First-principles data

Crystal; Case; Functional; Remark; BE(Ti 2p3/2) relative to the Fermi edge with single-line experimental calibration [eV]
bare TiN(100); "surface Ti atom (bonded to 5 N, and to N of the adsorbate; level with the adsorbate-free surface's top heavy atom; one of 2 alike) beside intact adsorbed benzotriazole, coverage 0.86 per nm²"; PBEsol ΔSCF on r2SCAN+rVV10 geometries; "its lab check passed, but had no case like this; its calibration, in a metal, may not carry over"; 454.84
clean (001) face of TiSi2 in the C54 structure; "surface Ti atom (bonded to 8 Si, and to C of the adsorbate; level with the adsorbate-free surface's top heavy atom) beside reacted GaEt3 (split into C4H10Ga (on Si and Ti) and C2H5 (on Si and Ti)), adsorbed at a surface density of 0.64 × 10¹⁴ per cm²"; PBEsol ΔSCF on r2SCAN+rVV10 geometries; "its lab check passed, but had no case like this; the thin slab distorts; the surface is metastable, as it has a lower form; its calibration, in a metal, may not carry over; other products may be lower"; 453.73